Simulation summary

PET-OMat-S (machine-learned potential) run on FeIr3 in Pm-3m, No. 221 (remark: not the ground state) finished: E_form = -0.04 eV atom⁻¹
GGA-PBE run on Ge2Sb2S5 in P-3m1 (remark: doubtful: it includes the strain energy of another functional's geometry) finished: E_form = -0.22 eV atom⁻¹
GGA-PBEsol run on AgNbS3 in R3c finished: E_form = -0.55 eV atom⁻¹
DFT-LDA run on PbSnTi2O6 in P4/mmm, No. 123 finished: E_form = -2.72 eV atom⁻¹
DFT-LDA run on ordered In0.5Ga0.5Se0.75Te0.25 in P3m1, No. 156 (remark: doubtful: it includes the strain energy of another functional's geometry) finished: E_form = -0.43 eV atom⁻¹
GGA-PBE run on CdGa2S4 in Fd-3m (remark: doubtful: it includes the strain energy of another functional's geometry) finished: E_form = -0.55 eV atom⁻¹
PBE+rVV10L run on GaB3As4 in P3m1, No. 156 (remark: doubtful: it includes the strain energy of another functional's geometry) finished: E_form = 0.09 eV atom⁻¹
r²SCAN run on InGa3Al2P6 in P3m1, No. 156 (remark: doubtful: it includes the strain energy of another functional's geometry) finished: E_form = -0.55 eV atom⁻¹
MACE-MPA-0 (machine-learned potential) run on RbOs2S6 in Fd-3m, No. 227 finished: E_form = -0.18 eV atom⁻¹
MACE-MPA-0 (machine-learned potential) run on ordered Na0.5Li0.5NbS3 in R32, No. 155 finished: E_form = -0.82 eV atom⁻¹
DFT-LDA run on Pt3ZnO6 in Cmmm, No. 65 (remark: doubtful: it includes the strain energy of another functional's geometry) finished: E_form = -1.03 eV atom⁻¹
r²SCAN run on Zr2TaCo2Si3 in Cmc21 (remark: doubtful: it includes the strain energy of another functional's geometry) finished: E_form = -0.77 eV atom⁻¹
MACE-MPA-0 (machine-learned potential) run on InGaPBi in Pmm2 (remark: doubtful: it relaxed to a cell whose proportions differ from the given one's by over 8%) finished: E_form = -0.09 eV atom⁻¹
r²SCAN run on TiWRu2 in Pmma, No. 51 (remark: doubtful: it includes the strain energy of another functional's geometry) finished: E_form = -0.32 eV atom⁻¹
GGA-PBEsol run on MnFeNi6 in P4/mmm, No. 123 finished: E_form = -0.09 eV atom⁻¹
GGA-PBE run on Li2SnTeO6 in R3, No. 146 finished: E_form = -1.57 eV atom⁻¹
GGA-PBE run on HoMn4As2 in P42/mnm, No. 136 finished: E_form = -0.42 eV atom⁻¹
rev-vdW-DF2 run on CuSnO2 in P4/nmm, No. 129 finished: E_form = -0.99 eV atom⁻¹
r²SCAN run on KScPb2Se6 in Amm2, No. 38 finished: E_form = -0.78 eV atom⁻¹
WC run on ordered Ga0.5In0.5N in P4/nmm, No. 129 (remark: doubtful: it includes the strain energy of another functional's geometry) finished: E_form = 0.07 eV atom⁻¹
PET-OMat-S (machine-learned potential) run on Ni3Cu3Sn2 in R-3m finished: E_form = -0.06 eV atom⁻¹
r²SCAN run on Ba3HfSn2O9 in Cmmm, No. 65 (remark: doubtful: it includes the strain energy of another functional's geometry) finished: E_form = -2.93 eV atom⁻¹
SevenNet-0 (machine-learned potential) run on GeGa2Se2Te2 in I-4m2, No. 119 finished: E_form = -0.18 eV atom⁻¹
MACE-MPA-0 (machine-learned potential) run on MgGeSb2 in R3m, No. 160 finished: E_form = 0.00 eV atom⁻¹
GGA-PBEsol run on Tl3I2Br in P-6m2, No. 187 (remark: doubtful: it includes the strain energy of another functional's geometry) finished: E_form = -0.75 eV atom⁻¹
MACE-MPA-0 (machine-learned potential) run on LaLuSc2O6 in P4/mmm finished: E_form = -3.28 eV atom⁻¹
PET-OMat-S (machine-learned potential) run on SnMoS2Se2 in P-6m2, No. 187 (remark: doubtful: it includes the strain energy of another functional's geometry) finished: E_form = -0.32 eV atom⁻¹
PBE+U run on Gd3PtAg3 in R-3 finished: E_form = -0.51 eV atom⁻¹
DFT-LDA run on AgCo2Sn in Pmm2, No. 25 (remark: doubtful: it includes the strain energy of another functional's geometry) finished: E_form = 0.22 eV atom⁻¹
PET-MAD-S 1.6 (machine-learned potential) run on InAlAsSb in Pm finished: E_form = -0.33 eV atom⁻¹
GGA-PBE run on AgInSn in P3m1 finished: E_form = 0.05 eV atom⁻¹
SCAN run on BaAuAs in P63/mmc, No. 194 (remark: doubtful: it includes the strain energy of another functional's geometry) finished: E_form = -1.15 eV atom⁻¹